Computed values

Formula	System	Theory	Si–I bond length of the newly formed bond in the product [Å]
H-terminated Si(100)-(2×1), one H per surface dimer atom	reaction Si-H* + SiH2I2 → Si-I* + SiH3I, surface cell area 1.18 nm²	r²SCAN+rVV10	2.48